| Crystal | System | Method | Remark | Segregation energy from the same sort of site in bulk TiSi2 (negative if bound) (most stable site) [eV] |
|---|---|---|---|---|
| Co-for-Ti substitution at the (131) twin boundary of C54-TiSi<sub>2</sub> | 1.37 solute atoms per nm², with a the shortest axis and c the longest | r2SCAN meta-GGA | not checked against measurements | -0.76 |